With r²SCAN+rVV10, we obtain for a CaTi2O4(001)/MgO(100) junction (remark: this method failed a lab check: work of separation) a work per unit area to separate the interface into two free surfaces of 1.31 J m-2.

Calculations on a Ca3WO6(10-1)/InP(110) junction with r²SCAN+rVV10 with HSE06 band edges yield a valence band step from InP to Ca3WO6 of -2.62 eV and a conduction band step from InP to Ca3WO6 of 0.621 eV.